Simulation summary

According to r2SCAN meta-GGA, KCu2AsS3 (P-1, No. 2) has an energy offset between the first and second valence bands of 0.09 eV.